First-principles data

crystal & system & theory & result \\
\hline
4H-SiC & pair made of a F-on-C substitution and a Sc-on-Si substitution, 4H host, C1-symmetric defect of net charge +2 & PBEsol at r2SCAN's lattice & smallest bond length r(F–Si) at the defect centre 1.954 angstrom \\
β-Si₃N₄(0001) surface with 6.0 F and 6.0 NH per nm² & surface F atom (bonded to Si, and to Ta of the adsorbate; level with the adsorbate-free surface's top heavy atom) beside intact adsorbed TaCl5, at a coverage of 0.67/nm² & r2SCAN+rVV10 & bonded F–Si distance 1.64 angstrom; F–Ta bond length to the adsorbate 2.39 angstrom \\